{"formula": "tetragonal Ti2TaGe", "sg": "#123", "case": "(110) face, 4.7 Å slab", "xc": "HSE12+SOC", "workfunction [eV]": 4.63}
{"formula": "tetragonal PtAgCuAl9", "sg": "#99", "case": "neutral C at an interstitial site (C_i), 48-atom supercell", "xc": "HSE06", "electronic density of states near the Fermi level (within about 0.4 eV) [states/eV per atom]": 0.263}
{"formula": "monoclinic Ca2Ir2RuAu", "sg": "#12", "xc": "PET-OMat-S (machine-learned potential)", "cell volume per atom [Å^3/atom]": 18.7}
{"formula": "Zr2In9", "sg": "P-3", "case": "neutral Zr vacancy, 33-atom cell, In-rich", "xc": "PET-OMat-S (machine-learned potential)", "formation enthalpy [eV]": 0.56}
{"formula": "monoclinic Bi4SeTe5", "sg": "#12", "case": "(010) face, 6.5 Å slab", "xc": "PBEsol", "surface energy [J m⁻²]": 0.43}
{"formula": "trigonal Na2Ta2SeS3", "sg": "#156", "xc": "HSE06", "calculated bandgap energy [eV]": 0.98}
{"formula": "Ga8P2As4BiSb", "sg": "I-42m", "xc": "r2SCAN", "formation enthalpy [eV per atom]": -0.34}
{"formula": "monoclinic Cs2SrZn2Se4", "sg": "#12", "xc": "HSE06", "calculated bandgap energy [eV]": 2.78}
{"formula": "tetragonal Ga4NP2As", "sg": "#115", "case": "neutral As vacancy (V_As), supercell size: 32 atoms, reference: pure elements", "xc": "HSE06", "remark": "doubtful: it includes the strain energy of another functional's geometry", "formation enthalpy [eV]": 3.15}
{"formula": "tetragonal V3Te2", "sg": "#139", "case": "nanosheet, 1L", "xc": "HISS+SOC", "workfunction [eV]": 4.06}
{"formula": "monoclinic In3Al2P4As", "sg": "#5", "case": "(100) face, 4.5 Å slab", "xc": "PET-OMAD-S (machine-learned potential)", "surface energy [J m⁻²]": 1.04}
{"formula": "Sr3PtIn3Sn2", "sg": "P-62m", "xc": "r²SCAN-L", "formation enthalpy [eV per atom]": -0.67}
{"formula": "triclinic Mg6Ti11BiO30", "sg": "#1", "xc": "HSE06", "length of lattice vector a [Å]": 7.038, "b lattice parameter [Å]": 9.214, "lattice parameter c [Å]": 9.253}
{"formula": "monoclinic Sc3Te2S2", "sg": "#12", "xc": "PET-OMat-S (machine-learned potential)", "G_H [GPa]": 32.41, "Hill Young's modulus E_H [GPa]": 81.30, "VRH Poisson's ratio": 0.254, "polycrystalline P-wave velocity [km/s]": 4.665, "transverse wave speed c_T in a polycrystalline solid [km/s]": 2.679, "elastic Debye temperature θ_D [K]": 307.7}
{"formula": "monoclinic Sr6TeSe2I6", "sg": "#12", "xc": "r²SCAN+D3(BJ)", "formation enthalpy [eV per atom]": -2.22}
{"formula": "orthorhombic Mg2PtPd", "sg": "#65", "xc": "r²SCAN+SOC", "electronic density of states near the Fermi level (within about 0.4 eV) [states/eV per atom]": 0.232}
{"formula": "tetragonal BeCu2Br4", "sg": "#121", "case": "substitutional Se impurity at the Br site (Se_Br), 1 of 20 replaced", "xc": "r2SCAN", "substitutional energy [eV]": 1.17}
{"formula": "AgCu3", "case": "slab cut parallel to the (110) plane, thickness ≈ 8 Å, indexed as {100} in the underlying cubic cell", "xc": "SOGGA", "remark": "doubtful", "workfunction [eV]": 4.45}
{"formula": "YScSn", "sg": "P4/nmm", "case": "(001) surface, 8.1 Å film", "xc": "PBEsol", "workfunction [eV]": 3.06}
{"formula": "tetragonal LaRuIrGa2", "sg": "#119", "case": "(100) face, 8.7 Å slab", "xc": "r2SCAN", "remark": "doubtful: it includes the strain energy of another functional's geometry", "surface energy [J m⁻²]": 1.78}
{"formula": "InGa2Al2N5", "sg": "Imm2", "case": "neutral In-on-Al antisite, 30-atom cell, from the pure elements", "xc": "LDA", "remark": "doubtful: it includes the strain energy of another functional's geometry", "formation enthalpy [eV]": 3.43}
{"formula": "rhombohedral TiNb3C2N2", "sg": "#160", "case": "substitutional Se impurity at the C site (Se_C) (next to 3 Nb and 3 Ti), 1 of 8 replaced", "xc": "HSE06", "electronic density of states near the Fermi level (within about 0.4 eV) [states/eV per atom]": 0.296}
{"formula": "orthorhombic Mn6Rh5Pd", "sg": "#65", "case": "(010) face, 6.4 Å slab", "xc": "HSE06", "workfunction [eV]": 4.46}
{"formula": "tetragonal V2Sn", "sg": "#139", "xc": "HSE12", "electronic density of states near the Fermi level (within about 0.2 eV) [states/eV per atom]": 0.424, "⟨v_F⟩ [10⁵ m/s]": 4.471}
{"formula": "Cd5SSeTe3", "sg": "Cm", "case": "(010) surface, 6.7 Å film", "xc": "HISS", "calculated bandgap energy [eV]": 2.65}
{"formula": "monoclinic Cu10Sn5Te13I2", "sg": "#8", "case": "intermediate pair", "xc": "BEEF-vdW", "remark": "doubtful: it includes the strain energy of another functional's geometry", "E(pair) − E(isolated defects) [eV]": -0.511}
{"formula": "monoclinic LaNi6Cu6", "sg": "#12", "case": "substitutional Au impurity at the Ni site (Au_Ni) (12-fold site), 1 of 12 replaced", "xc": "PBEsol", "electronic density of states near the Fermi level (within about 0.4 eV) [states/eV per atom]": 0.775}
{"formula": "rhombohedral Co2Al3", "sg": "#166", "xc": "MS-B86bl", "electronic density of states near the Fermi level (within about 0.2 eV) [states/eV per atom]": 0.555, "spin polarisation in the vicinity of the Fermi level [%]": -27.51, "maximum local spin moment [μ_B]": 0.896}
{"formula": "tetragonal W5Mo3", "sg": "#123", "case": "neutral W vacancy (V_W) (site 2 of 3), supercell size: 32 atoms, chemical potential limit: Mo-rich", "xc": "r2SCAN", "formation enthalpy [eV]": 3.58}
{"formula": "rhombohedral Sc4Ag2CuAl", "sg": "#166", "case": "(11-20) face, 11.8 Å slab", "xc": "r2SCAN", "electronic density of states near the Fermi level (within about 0.2 eV) [states/eV per atom]": 0.856}
{"formula": "InGaSe2", "sg": "C2/m", "xc": "rev-vdW-DF2", "formation enthalpy [eV per atom]": -0.50}
{"formula": "orthorhombic Au3Sb2", "sg": "#72", "case": "substitutional P impurity at the Sb site (P_Sb), dopant: P, 25%", "xc": "rev-vdW-DF2", "electronic density of states near the Fermi level (within about 0.4 eV) [states/eV per atom]": 0.415}